Simulation summary

Q: What does GGA-PBEsol give for a neutral As-on-Sb antisite in LaYAsSb (space group R3m) (28-atom cell, from the pure elements)?
A: The formation enthalpy is -0.56 eV.

Q: What does r2SCAN+rVV10 give for a sheet of CaTlI3 (space group P21/m) (4 layers)?
A: The electron affinity is 2.62 eV.

Task: estimate the SCAN+rVV10 result for TaW2B4 (tantalum tungsten boride) (space group No. 71).
Answer: electronic density of states near the Fermi level (within about 0.4 eV) 0.295 states/eV per atom

Task: estimate the r2SCAN meta-GGA result for an iron-on-magnesium substitution (Fe(Mg)) in wurtzite MgTe (space group No. 186) (substituted fraction x = 1/24) (remark: doubtful: the run may have ended in a false, metastable or unconverged electronic or spin state).
Answer: substitutional energy 2.65 eV

Task: estimate the r2SCAN meta-GGA result for a bromine-on-chlorine substitution (Br(Cl)) in Na3InCl6 (sodium indium chloride) (space group No. 148) (substituted fraction x = 1/18).
Answer: calculated largest energy gap near the Fermi level 3.963 eV and calculated HOMO-LUMO energy gap ΔEHL 3.963 eV

Q: What does TASK give for InGaAl3N5 (space group Cm)?
A: The calculated largest energy gap near the Fermi level is 3.022 eV and the calculated HOMO-LUMO energy gap ΔEHL is 3.022 eV.

Task: estimate the HSE06 hybrid DFT result for KPF6(11-20) surface (space group No. 148) (11.0-Å-thick slab) (remark: doubtful).
Answer: calculated direct band gap 9.572 eV

Task: estimate the PET-OMat-S (machine-learned potential) result for Zr4AuGe (zirconium gold germanide) (space group No. 124) (remark: without LO-TO splitting).
Answer: highest-frequency Γ mode without LO–TO splitting 224 cm-1

Task: estimate the HSE06+D3(BJ) result for a neutral Sn interstitial in Sn2S3Te (space group P3m1) (24-atom cell).
Answer: electronic density of states near the Fermi level (within about 0.4 eV) 0.234 states/eV per atom

Q: What does HSE06 hybrid DFT give for the (100) surface plane of Bi2Se3 (bismuth selenide) (space group No. 11) (7.2-Å-thick slab)?
A: The surface energy σ is 0.07 J/m².

Task: estimate the r2SCAN+SOC result for a zirconium-on-hafnium substitution (Zr(Hf)) in Hf4Co7Ge6 (hafnium cobalt germanide) (space group No. 229) (substituted fraction x = 1/8).
Answer: electronic density of states near the Fermi level (within about 0.4 eV) 0.491 states/eV per atom

Q: What does r2SCAN+SOC give for a lead-on-indium substitution (Pb(In)) in Ni3InSn2 intermetallic (space group No. 191) (substituted fraction x = 1/6)?
A: The substitutional energy is 0.83 eV.

Q: What does HSE06 hybrid DFT give for a (110) film of TiV5 (about 14 Å thick ({211} on the underlying cubic axes))?
A: The work function Φ is 3.84 eV.

Task: estimate the r2SCAN meta-GGA result for CsClF6(11-20) surface (space group No. 148) (3.9-Å-thick slab).
Answer: E_vac − E_VBM 8.03 eV

Task: estimate the HSE06 hybrid DFT result for Ta3Ti2V2C7 (tantalum titanium vanadium carbide) (space group No. 166).
Answer: formation energy -0.77 eV per atom

Q: What does N12-SX give for PoO2 (space group No. 225)?
A: The calculated band gap Eg is 2.86 eV.